Calculated properties

an extra Al atom in amorphous GeS2, charge +1, Fermi level at mid-gap, mean over cells' lowest sites / PBEsol on r2SCAN geometries (remark: not checked against measurements; a learned potential made the glass; the guest binds to a flaw of the glass in some cells) / solution energy with bulk aluminum as the reference state -2.10 eV / solution energy relative to a free aluminum atom -5.91 eV
Ta atom inserted into amorphous Si₂N₂O, net charge +3, Fermi energy at midgap, cell average over ground-state sites / PBEsol on r2SCAN geometries (remark: not checked against measurements; a learned potential made the glass; the guest binds to a flaw of the glass in some cells; this method may prefer other sites) / solution energy with bulk tantalum as the reference state 4.55 eV / solution energy relative to a free tantalum atom -4.39 eV
Nb [Im-3m], interstitial F, most stable site, F next to 6 Nb, F taken from F2 gas / r2SCAN+rVV10 on rescaled r2SCAN geometries (remark: not checked against measurements) / solution energy without ZPE correction -2.41 eV / ZPE-corrected solution energy (ZPE from r2SCAN) -2.38 eV
AuAl₂ [Fm3̄m], Mg_Au / optB86b-vdW on r2SCAN geometries (remark: not checked against measurements) / solution energy of Mg relative to bulk Mg and bulk Au 2.93 eV
Ni₂Al₃ [P3̄m1], Sc_Ni / optB86b-vdW on r2SCAN geometries (remark: not checked against measurements; may not be converged with the cell's size) / solution energy of Sc relative to bulk Sc and bulk Ni 3.21 eV
NbSi₂ [P6₂22], Ga_Si / r²SCAN (remark: not checked against measurements) / solution energy of Ga relative to bulk Ga and bulk Si 0.36 eV
CoSi₂ [Fm3̄m], In_Co / PBEsol on r2SCAN geometries (remark: not checked against measurements) / solution energy of In relative to bulk In and bulk Co 4.17 eV
NiSi₂ [Fm3̄m], carbon trapped by the silicon vacancy, C next to 4 Si, one Ni atom moved from its own site to a site of Si, including the vacancy's formation, C taken from diamond, removed Si referred to the pure element / r2SCAN+rVV10 on rescaled r2SCAN geometries (remark: not checked against measurements) / solution energy without ZPE correction 3.04 eV